Within PBEsol on rescaled r²SCAN geometries, N trapped at a vacancy of Nb in NbAl3 (I4/mmm) (N next to 5 Al, including the vacancy's formation, N taken from N2 gas, removed Nb referred to the pure element) (remark: not checked against measurements) is found to have a dissolution energy neglecting zero-point vibrations of 1.79 eV and a heat of solution with the ZPE correction calculated in r2SCAN of 1.80 eV.

Within PBEsol on rescaled r²SCAN geometries, interstitial P in TiAl3 (I4/mmm) (most stable site, P next to 5 Al and 4 Ti, host Al displaced off the lattice sites, P taken from P2 gas) (remark: not checked against measurements) is found to have a dissolution energy neglecting zero-point vibrations of 0.23 eV and a heat of solution with the ZPE correction calculated in r2SCAN of 0.26 eV.

Ir interstitial in a-ZrSiO4 (charge state +1, EF at midgap, averaged over the lowest-energy site of each cell) was studied in PBEsol on r²SCAN geometries (remark: not checked against measurements; a learned potential made the glass), where its solution energy with bulk iridium as the reference state equals 2.80 eV and its solution energy relative to a free Ir atom equals -5.58 eV.

Within PBEsol on r²SCAN geometries, Os on the Ni site in NiSi (Pnma, no. 62) (chemical-potential range limited by precipitation of the pure elements or by vacancies forming spontaneously, without other compounds as competing phases) (remark: not checked against measurements) is found to have an Os impurity formation energy in the Ni-rich limit, referenced to bulk Os of 0.63 eV and an Os impurity formation energy in the Si-rich limit, referenced to bulk Os of -0.55 eV.

In on the Si site in CoSi2 (Fm-3m, no. 225) (chemical-potential range limited by precipitation of the pure elements or by vacancies forming spontaneously, without other compounds as competing phases) was studied in r2SCAN meta-GGA (remark: not checked against measurements; may not be converged with the cell's size), where its In impurity formation energy in the Co-rich limit, referenced to bulk In equals 1.54 eV and its In impurity formation energy in the Si-rich limit, referenced to bulk In equals 2.15 eV.

Nb on the Pd site in Pd2Si (P-62m, no. 189) (energetically preferred site among the inequivalent ones) was studied in PBEsol on r²SCAN geometries (remark: not checked against measurements), where its dissolution energy of Nb with elemental bulk Nb and Pd as reference states equals 0.98 eV.

Li interstitial in a-Ti38B25N37 (relaxed from the largest voids, site-averaged) was studied in RPBE on r²SCAN geometries (remark: not checked against measurements; a learned potential made the glass), where its solution energy with bulk lithium as the reference state equals -0.69 eV.

Within optB86b-vdW on r²SCAN geometries, Be in an interstitial position in MoC (P-6m2, no. 187) (remark: not checked against measurements) is found to have an E_sol(Be) vs. bulk Be of 0.42 eV.